Simulation summary

rhombohedral Ge$_{2}$BiSb$_{3}$Te$_{8}$ (space group R3m) by PET-MAD-S 1.6 (machine-learned potential) => lowest optical phonon frequency at Γ (imaginary shown as negative) 13.91 1/cm
tetragonal Ga$_{2}$Ru (space group P4/mmm) by PBEsol => lowest optical phonon frequency at Γ (imaginary shown as negative) 126.5 1/cm
In2GaAlP4 (space group Pmm2) by PBE => lowest optical phonon frequency at Γ (imaginary shown as negative) 64.36 1/cm
trigonal In$_{2}$AlSbAs$_{2}$ (space group P3m1), (0001)-plane biaxial strain: +0.8% by PBEsol => lowest optical phonon frequency at Γ (imaginary shown as negative) 28.81 1/cm
monoclinic HfSnS$_{2}$Se$_{2}$ (space group P2/m), (100)-plane biaxial strain: -1.5% by PBE+D3(BJ) => lowest optical phonon frequency at Γ (imaginary shown as negative) 41.00 1/cm
wurtzite magnesium telluride by MACE-MPA-0 (machine-learned potential) => lowest optical phonon frequency at Γ (imaginary shown as negative) 36.44 1/cm
O3-sodium chromium oxide, under uniaxial strain of -3% in the [1$\bar{1}$00] direction by PBEsol (remark: not the ground state) => lowest optical phonon frequency at Γ (imaginary shown as negative) 186.0 1/cm
tetragonal Ti$_{2}$CO$_{2}$ (space group I$\bar{4}$m2) by PBE+D3(BJ) => lowest optical phonon frequency at Γ (imaginary shown as negative) 166.1 1/cm